First-principles data

Crystal & Symmetry & Theory & Remark & Result \\
\hline
tetragonal KTlCl$_4$ & I4$_1$/a, No. 88 & DFT-PBEsol & - & Hill-averaged shear modulus G$_H$ 5.16 GPa; aggregate Young's modulus Y (VRH) 13.69 GPa; stiffness matrix element C11 21.56 GPa; stiffness matrix element C12 11.61 GPa; stiffness matrix element C13 8.96 GPa; stiffness matrix element C33 17.48 GPa \\
Mg2TeO5 & C2/c & DFT-PBEsol & - & Hill-averaged shear modulus G$_H$ 67.58 GPa; aggregate Young's modulus Y (VRH) 173.1 GPa; Poisson's ratio (Voigt–Reuss–Hill average) 0.281 \\
monoclinic Mg$_2$Hg$_3$Zn$_2$Te$_7$ & Cm, No. 8 & PET-OMAD-S (machine-learned potential) & - & Hill-averaged shear modulus G$_H$ 13.41 GPa; aggregate Young's modulus Y (VRH) 36.21 GPa; Poisson's ratio (Voigt–Reuss–Hill average) 0.350 \\
rhombohedral NaTi$_2$TaO$_6$ & R$\bar{3}$, No. 148 & SevenNet-0 (machine-learned potential) & - & Hill-averaged shear modulus G$_H$ 44.44 GPa; aggregate Young's modulus Y (VRH) 114.5 GPa; stiffness matrix element C11 163.8 GPa; stiffness matrix element C12 60.90 GPa; stiffness matrix element C13 49.31 GPa; stiffness matrix element C33 163.4 GPa \\
tetragonal RbMgSb & P4/nmm, No. 129 & PET-OMAD-S (machine-learned potential) & - & Hill-averaged shear modulus G$_H$ 12.94 GPa; aggregate Young's modulus Y (VRH) 32.24 GPa; stiffness matrix element C11 45.56 GPa; stiffness matrix element C12 8.88 GPa; stiffness matrix element C13 13.03 GPa; stiffness matrix element C33 30.95 GPa \\
Ag2CuSnSe4 & I-4, tetragonal & MACE-MPA-0 (machine-learned potential) & - & Hill-averaged shear modulus G$_H$ 11.15 GPa; aggregate Young's modulus Y (VRH) 30.91 GPa; stiffness matrix element C11 53.90 GPa; stiffness matrix element C12 43.41 GPa; stiffness matrix element C13 40.37 GPa; stiffness matrix element C33 51.81 GPa \\
trigonal CdZn$_3$S$_2$Te$_2$ & P3m1, No. 156 & PET-MAD-S 1.6 (machine-learned potential) & - & Hill-averaged shear modulus G$_H$ 23.90 GPa; aggregate Young's modulus Y (VRH) 62.65 GPa; stiffness matrix element C11 88.32 GPa; stiffness matrix element C12 41.54 GPa; stiffness matrix element C13 33.64 GPa; stiffness matrix element C33 101.6 GPa \\
monoclinic SrYAuSe$_2$S & Pm, No. 6 & PET-OMAD-S (machine-learned potential) & - & Hill-averaged shear modulus G$_H$ 25.75 GPa; aggregate Young's modulus Y (VRH) 66.01 GPa; maximum phonon frequency at Γ (simulation cell) 251.0 cm⁻¹; Poisson's ratio (Voigt–Reuss–Hill average) 0.281; longitudinal acoustic velocity (polycrystalline average) 3.646 km/s; shear sound speed (polycrystalline) 2.011 km/s \\
Pb2CdSnSe4 & R3m & DFT-PBEsol & - & Hill-averaged shear modulus G$_H$ 23.88 GPa; aggregate Young's modulus Y (VRH) 63.03 GPa; stiffness matrix element C11 88.49 GPa; stiffness matrix element C12 42.35 GPa; stiffness matrix element C13 45.73 GPa; stiffness matrix element C33 79.62 GPa \\
tetragonal MgCdS$_2$ & P$\bar{4}$m2, No. 115 & PBEsol+D3(BJ) & - & Hill-averaged shear modulus G$_H$ 16.26 GPa; aggregate Young's modulus Y (VRH) 44.89 GPa; mixing energy relative to CdS and MgS in the F$\bar{4}$3m structure -0.757 meV/atom; Poisson's ratio (Voigt–Reuss–Hill average) 0.380; longitudinal acoustic velocity (polycrystalline average) 4.859 km/s; shear sound speed (polycrystalline) 2.135 km/s \\
tetragonal NbNi$_8$ & I4/mmm, No. 139 & DFT-r2SCAN & doubtful & Hill-averaged shear modulus G$_H$ 92.48 GPa; aggregate Young's modulus Y (VRH) 243.7 GPa; stiffness matrix element C11 366.5 GPa; stiffness matrix element C12 111.7 GPa; stiffness matrix element C13 186.5 GPa; stiffness matrix element C33 298.7 GPa \\
monoclinic GaAl$_2$As$_3$ & Pm, No. 6 & GFN1-xTB (tight binding) & - & Hill-averaged shear modulus G$_H$ 28.45 GPa; aggregate Young's modulus Y (VRH) 74.23 GPa; Poisson's ratio (Voigt–Reuss–Hill average) 0.305; empirically estimated Vickers hardness 4.296 GPa \\
tetragonal Ti$_4$MnCo$_5$ & P4/mmm, No. 123 & SevenNet-0 (machine-learned potential) & - & Hill-averaged shear modulus G$_H$ 28.81 GPa; aggregate Young's modulus Y (VRH) 80.55 GPa; stiffness matrix element C11 141.3 GPa; stiffness matrix element C12 117.3 GPa; stiffness matrix element C13 129.6 GPa; stiffness matrix element C33 170.1 GPa \\
Cs2PbSnGeTe4 & Cm & SevenNet-l3i5 (machine-learned potential) & - & Hill-averaged shear modulus G$_H$ 5.63 GPa; aggregate Young's modulus Y (VRH) 15.15 GPa; maximum phonon frequency at Γ (simulation cell) 150.3 cm⁻¹; mixing energy relative to Cs$_2$PbSn$_2$Te$_4$ and Cs$_2$PbGe$_2$Te$_4$ in the C2/m structure 0.367 meV/atom; Poisson's ratio (Voigt–Reuss–Hill average) 0.345; longitudinal acoustic velocity (polycrystalline average) 2.105 km/s \\
orthorhombic Ta$_4$Mo$_3$Ir & Pmmm, No. 47 & DFT-HSE06 & - & Hill-averaged shear modulus G$_H$ 103.0 GPa; aggregate Young's modulus Y (VRH) 273.4 GPa; Poisson's ratio (Voigt–Reuss–Hill average) 0.327 \\
La2Rh2Au & Cmmm & MACE-MPA-0 (machine-learned potential) & - & Hill-averaged shear modulus G$_H$ 21.88 GPa; aggregate Young's modulus Y (VRH) 59.99 GPa; Poisson's ratio (Voigt–Reuss–Hill average) 0.371; longitudinal acoustic velocity (polycrystalline average) 3.326 km/s; shear sound speed (polycrystalline) 1.507 km/s; Debye temperature from elastic constants 176.7 K \\